Computed values

crystal & functional & remark & energy of the substitutional H above the most stable state of H there [eV] & energy of the interstitial H above the most stable state of H there [eV] \\
\hline
H diffusion along the Σ7 (0001) twist grain boundary in hcp Ru & r²SCAN & this method missed its lab check & 1.61 & 0.00 \\